formula; system; theory; remark; lowest-energy removal cost among the sites examined, any ligands taken off the surface [eV]
Si(111)-F surface with 5.2 nm⁻² of additional adsorbed F on top of one F per top Si atom; removal of one surface atom as SiF3(g), in-plane supercell area: 1.15 nm2; RPBE//r²SCAN+rVV10; "not checked against measurements; a rebuilt layer, which a real surface needn't reach; an upper bound"; 2.56